First-principles data

Task: estimate the HSE06 on r2SCAN+rVV10 geometries result for tetragonal (P42/nmc) Hf0.5Zr0.5O2 with Ce on 9.38% of the cation sites (stress-free, one quasi-random Zr15Hf14Ce3O64 cell) (remark: not checked against measurements).
Answer: calculated band gap (counting any defect levels) 4.12 eV

Task: estimate the DFT (LDA) result for zinc blende AlN with B on 25% of the cation sites (stress-free, one quasi-random Al36B12N48 cell) (remark: the same calculation in HSE06 missed its lab check).
Answer: calculated band gap (counting any defect levels) 3.05 eV

Task: estimate the HSE06 on r2SCAN+rVV10 geometries result for ZrO<sub>2</sub> (Pca2₁) doped with Ce at 6.25% of the cation sublattice (clamped to the polar phase's (001) plane at -2% biaxial strain, in its own lowest orientation, one quasi-random Zr30Ce2O64 cell) (remark: not checked against measurements).
Answer: calculated band gap (counting any defect levels) 4.02 eV

Q: What does HSE06 on r2SCAN+rVV10 geometries give for NaCl-type GaN with Dy substituting 33.3% of the cations (stress-free, one quasi-random Ga32Dy16N48 cell) (remark: this method missed its lab check; 4f levels left out)?
A: The calculated band gap (counting any defect levels) is 2.32 eV.

Q: What does DFT-PBEsol give for polar orthorhombic (Pca21) ZrO2 with Sc on 12.5% of the cation sites and Nb on 12.5% of the cation sites (stress-free, one quasi-random Zr24Sc4Nb4O64 cell) (remark: not checked against measurements)?
A: The calculated band gap (counting any defect levels) is 3.06 eV.

Q: What does r2SCAN+rVV10 give for monoclinic (P21/c) HfO2 with Ca on 6.25% of the cation sites and compensating vacancies on 3.12% of the O sites (clamped to the polar phase's (001) plane at +2% biaxial strain, in its own lowest orientation, one quasi-random Hf30Ca2O62 cell) (remark: not checked against measurements)?
A: The calculated band gap (counting any defect levels) is 3.97 eV.

Q: What does HSE06 on r2SCAN+rVV10 geometries give for Al/Sb co-substituted anatase TiO<sub>2</sub> with 1 Al and 1 Sb on the Ti sublattice per 16 f.u. (lowest arrangement found, stress-free, space group Pmm2) (remark: not checked against measurements)?
A: The calculated band gap is 3.75 eV.

Task: estimate the DFT (r2SCAN) result for monoclinic HfO<sub>2</sub> of space group P21/c doped with La (3.12% of cation sites) and Gd (3.12% of cation sites), compensated by vacancies on 1.56% of O sites (stress-free, one quasi-random Hf30LaGdO63 cell) (remark: not checked against measurements; 4f levels left out).
Answer: calculated band gap (counting any defect levels) 4.07 eV

Q: What does HSE06 on r2SCAN+rVV10 geometries give for t-HfO<sub>2</sub>:Ni (P42/nmc) with 6.25% Ni on the cation sublattice and 3.12% charge-compensating V_O on the O sublattice (stress-free, one quasi-random Hf30Ni2O62 cell) (remark: not checked against measurements; the tetragonal cell is distorted, and is tetragonal only on average)?
A: The calculated band gap (counting any defect levels) is 4.99 eV.

Q: What does HSE06 on r2SCAN+rVV10 geometries give for ZrO<sub>2</sub>:Ba (Pca2₁, 3.12% cation-site substitution, 1.56% of O sites vacant for charge balance) ((001) film at -2% biaxial strain, one quasi-random Zr31BaO63 cell) (remark: not checked against measurements)?
A: The calculated band gap (counting any defect levels) is 5.35 eV.

Q: What does DFT (LDA) give for polar orthorhombic (Pca21) Hf0.5Zr0.5O2 with Gd on 12.5% of the cation sites and compensating vacancies on 3.12% of the O sites (stress-free, one quasi-random Hf14Zr14Gd4O62 cell) (remark: not checked against measurements; 4f levels left out)?
A: The calculated band gap (counting any defect levels) is 3.71 eV.

Q: What does HSE06 on r2SCAN+rVV10 geometries give for HfO<sub>2</sub>:Ba (Pca2₁, 9.38% cation-site substitution, 4.69% of O sites vacant for charge balance) (stress-free, one quasi-random Hf29Ba3O61 cell) (remark: not checked against measurements; a more distorted form of the stress-free polar phase is lower)?
A: The calculated band gap (counting any defect levels) is 5.06 eV.

Task: estimate the HSE06 on r2SCAN+rVV10 geometries result for magnesium and silicon co-doped GaN, hexagonal BN-like polymorph with planarity enforced, 25% and 25% of cation sites respectively (stress-free, one quasi-random Ga24Mg12Si12N48 cell) (remark: this method missed its lab check).
Answer: calculated band gap (counting any defect levels) 2.81 eV

Task: estimate the HSE06 on r2SCAN+rVV10 geometries result for t-HfO<sub>2</sub>:Ba (P42/nmc) with 3.12% Ba on the cation sublattice and 1.56% charge-compensating V_O on the O sublattice (clamped to the polar phase's (001) plane at -1% biaxial strain, in its own lowest orientation, one quasi-random Hf31BaO63 cell) (remark: not checked against measurements; the tetragonal cell is distorted, and is tetragonal only on average).
Answer: calculated band gap (counting any defect levels) 5.88 eV

Task: estimate the HSE06 on r2SCAN+rVV10 geometries result for HfO<sub>2</sub>:La (Pca2₁, 12.5% cation-site substitution, 3.12% of O sites vacant for charge balance) ((001) film at -2% biaxial strain, one quasi-random Hf28La4O62 cell) (remark: not checked against measurements; the polar phase is strongly distorted).
Answer: calculated band gap (counting any defect levels) 5.56 eV

Q: What does HSE06 on r2SCAN+rVV10 geometries give for polar orthorhombic (Pca21) Hf0.5Zr0.5O2 with C on 3.12% of the cation sites (stress-free, one quasi-random Zr16Hf15CO64 cell) (remark: not checked against measurements)?
A: The calculated band gap (counting any defect levels) is 5.31 eV.

Q: What does HSE06 on r2SCAN+rVV10 geometries give for wz-GaN:Sr,Sn with 25% Sr and 25% Sn as percentages of all cation sites (stress-free, one quasi-random Ga24Sr12Sn12N48 cell) (remark: this method missed its lab check; a structure has almost no gap, so the k-mesh may be too coarse)?
A: The calculated band gap (counting any defect levels) is 0.65 eV.

Q: What does HSE06 on r2SCAN+rVV10 geometries give for w-AlN:Sc with Sc at 25% of cation sites ((0001) film at +3% biaxial strain, one quasi-random Al36Sc12N48 cell) (remark: this method missed its lab check)?
A: The calculated band gap (counting any defect levels) is 4.14 eV.

Q: What does HSE06 on r2SCAN+rVV10 geometries give for TiO<sub>2</sub> (brookite, 8 f.u.) with Sr-for-Ti substitution (×1) and O vacancy (×1) (lowest arrangement found, stress-free, space group P1) (remark: not checked against measurements; the brookite cell is partly reconstructed; the brookite cell's phonons weren't tested)?
A: The calculated band gap is 4.27 eV.

Task: estimate the r2SCAN+rVV10 result for the rutile phase of TiO<sub>2</sub> ((001) film strained 25% of the way to the lattice of SnO2, space group I212121) (remark: not checked against measurements; its symmetry isn't settled).
Answer: calculated band gap 2.23 eV

Task: estimate the HSE06 on r2SCAN+rVV10 geometries result for tetragonal (P42/nmc) Hf0.5Zr0.5O2 with Y on 9.38% of the cation sites and P on 9.38% of the cation sites (stress-free, one quasi-random Hf13Zr13Y3P3O64 cell) (remark: not checked against measurements; the tetragonal cell is distorted, and is tetragonal only on average).
Answer: calculated band gap (counting any defect levels) 5.64 eV

Task: estimate the HSE06 on r2SCAN+rVV10 geometries result for perovskite SrTiO<sub>3</sub> with 1 Ti replaced by Nb and 1 O by N in a supercell of 8 formula units (lowest arrangement found, stress-free, space group P1) (remark: not checked against measurements).
Answer: calculated band gap 3.16 eV

Task: estimate the DFT (LDA) result for a three-layer MoS<sub>2</sub>/WS<sub>2</sub>/MoS<sub>2</sub> van der Waals heterostructure with the bottom-to-top stacking sequence AbA CaC AbA (sites lettered from the bottom, anions in capitals, strained to a common lattice) (remark: not checked against measurements).
Answer: calculated band gap 1.01 eV

Task: estimate the HSE06 on r2SCAN+rVV10 geometries result for cubic zinc-blende GaN with 25% of the cations substituted by Sb (stress-free, one quasi-random Ga36Sb12N48 cell) (remark: this method missed its lab check).
Answer: calculated band gap (counting any defect levels) 1.14 eV